Calculated properties

* non-polar orthorhombic (Pbcn) Hf0.5Zr0.5O2 with Al on 6.25% of the cation sites and Ta on 6.25% of the cation sites, stress-free, one quasi-random Hf14Zr14Al2Ta2O64 cell: r2SCAN meta-GGA (remark: not checked against measurements) pseudocubic short-axis length 4.905 Å, median of the three pseudocubic lattice parameters 5.184 Å, longest pseudocubic lattice constant 5.685 Å
* monoclinic (P21/c) HfO2 with uncompensated vacancies on 1.56% of the O sites, clamped to the polar phase's (001) plane at -2% biaxial strain, in its own lowest orientation, Hf32O63 cell: r2SCAN+rVV10 (remark: not checked against measurements) pseudocubic short-axis length 4.916 Å, median of the three pseudocubic lattice parameters 5.125 Å, longest pseudocubic lattice constant 5.320 Å
* Bi-doped m-Hf0.5Zr0.5O2 (P21/c), 12.5 cat% Bi, with 3.12% compensating O vacancies, stress-free, one quasi-random Hf14Zr14Bi4O62 cell: HSE06 hybrid DFT (remark: not checked against measurements) pseudocubic short-axis length 5.189 Å, median of the three pseudocubic lattice parameters 5.226 Å, longest pseudocubic lattice constant 5.412 Å
* Ga-Ta co-doped Pbcn HfO2 (12.5 cat.% Ga, 12.5 cat.% Ta), stress-free, one quasi-random Hf24Ga4Ta4O64 cell: r2SCAN+rVV10 (remark: not checked against measurements) pseudocubic short-axis length 4.842 Å, median of the three pseudocubic lattice parameters 5.137 Å, longest pseudocubic lattice constant 5.673 Å
* monoclinic (P21/c) HfO2 with Ti on 6.25% of the cation sites, clamped to the polar phase's (111) plane at +1% biaxial strain, in its own lowest orientation, one quasi-random Hf30Ti2O64 cell: DFT-LDA (remark: not checked against measurements; the monoclinic phase is strongly distorted) pseudocubic short-axis length 5.004 Å, median of the three pseudocubic lattice parameters 5.113 Å, longest pseudocubic lattice constant 5.349 Å
* Ba-doped m-ZrO2 (P21/c), 3.12 cat% Ba, with 1.56% compensating O vacancies, clamped to the polar phase's (111) plane at +1% biaxial strain, in its own lowest orientation, one quasi-random Zr31BaO63 cell: r2SCAN+rVV10 (remark: not checked against measurements) pseudocubic short-axis length 4.966 Å, median of the three pseudocubic lattice parameters 5.129 Å, longest pseudocubic lattice constant 5.329 Å
* Sc-doped m-Hf0.5Zr0.5O2 (P21/c), 12.5 cat% Sc, with 3.12% compensating O vacancies, clamped to the polar phase's (001) plane at -2% biaxial strain, in its own lowest orientation, one quasi-random Hf14Zr14Sc4O62 cell: r2SCAN meta-GGA (remark: not checked against measurements) pseudocubic short-axis length 4.953 Å, median of the three pseudocubic lattice parameters 5.130 Å, longest pseudocubic lattice constant 5.386 Å
* In-doped tetragonal (P42/nmc) ZrO2 with In on 6.25% of cation sites and compensating vacancies on 1.56% of O sites, clamped to the polar phase's (001) plane at 0% biaxial strain, in its own lowest orientation, one quasi-random Zr30In2O63 cell: DFT-LDA (remark: not checked against measurements) pseudocubic short-axis length 5.025 Å, median of the three pseudocubic lattice parameters 5.027 Å, longest pseudocubic lattice constant 5.212 Å
* P21/c-phase ZrO2 with 6.25% of cation sites Y, 3.12% of cation sites Ti and 1.56% of O sites vacant to compensate charge, stress-free, one quasi-random Zr29Y2TiO63 cell: r2SCAN+rVV10 (remark: not checked against measurements) pseudocubic short-axis length 5.158 Å, median of the three pseudocubic lattice parameters 5.227 Å, longest pseudocubic lattice constant 5.304 Å
* O-deficient Sn-doped monoclinic Hf0.5Zr0.5O2 (P21/c), 6.25% of cations replaced by Sn and 3.12% of O sites vacant without charge compensation, stress-free, one quasi-random Hf15Zr15Sn2O62 cell: HSE06 hybrid DFT (remark: not checked against measurements) pseudocubic short-axis length 5.118 Å, median of the three pseudocubic lattice parameters 5.176 Å, longest pseudocubic lattice constant 5.321 Å
* t-Hf0.5Zr0.5O2 (space group P42/nmc) with 3.12% Mg on cation sites, 1.56% compensating V_O and 3.12% uncompensated V_O, each per O site, stress-free, one quasi-random Zr16Hf15MgO61 cell: DFT (PBEsol) (remark: not checked against measurements; the tetragonal cell is distorted, and is tetragonal only on average) pseudocubic short-axis length 5.063 Å, median of the three pseudocubic lattice parameters 5.075 Å, longest pseudocubic lattice constant 5.141 Å
* tetragonal (P42/nmc) Hf0.75Zr0.25O2 with La on 6.25% of the cation sites and compensating vacancies on 1.56% of the O sites, stress-free, one quasi-random Hf23Zr7La2O63 cell: r2SCAN+rVV10 (remark: not checked against measurements; the tetragonal cell is distorted, and is tetragonal only on average; the atoms moved further after the cell was relaxed, which leaves some stress) pseudocubic short-axis length 5.110 Å, median of the three pseudocubic lattice parameters 5.119 Å, longest pseudocubic lattice constant 5.175 Å
* titanium-doped HfO2, monoclinic P21/c polymorph, 12.5% cation-site doping, clamped to the polar phase's (001) plane at 0% biaxial strain, in its own lowest orientation, one quasi-random Hf28Ti4O64 cell: r2SCAN meta-GGA (remark: not checked against measurements) pseudocubic short-axis length 4.990 Å, median of the three pseudocubic lattice parameters 5.238 Å, longest pseudocubic lattice constant 5.239 Å
* Hf0.5Zr0.5O2:Gd,Ga (antipolar Pbca, Gd = 6.25% of cations, Ga = 6.25% of cations, compensating V_O = 3.12% of O sites), stress-free, one quasi-random Hf14Zr14Gd2Ga2O62 cell: r2SCAN+rVV10 (remark: not checked against measurements) pseudocubic short-axis length 5.034 Å, median of the three pseudocubic lattice parameters 5.096 Å, longest pseudocubic lattice constant 5.237 Å
* orthorhombic antipolar ZrO2 (space group No. 61, Pbca) containing magnesium on 3.12% of its cation sites and charge-balancing oxygen vacancies on 1.56% of its O sites, clamped to the polar phase's (001) plane at -2% biaxial strain, in its own lowest orientation, one quasi-random Zr31MgO63 cell: r2SCAN+rVV10 (remark: not checked against measurements) pseudocubic short-axis length 4.957 Å, median of the three pseudocubic lattice parameters 5.156 Å, longest pseudocubic lattice constant 5.263 Å
* ZrO2:Ge (Pca2₁, Ge on 6.25% of cation sites), clamped to the polar phase's (001) plane at 0% biaxial strain, in its own lowest orientation, one quasi-random Zr30Ge2O64 cell: r2SCAN meta-GGA (remark: not checked against measurements) pseudocubic short-axis length 5.053 Å, median of the three pseudocubic lattice parameters 5.082 Å, longest pseudocubic lattice constant 5.318 Å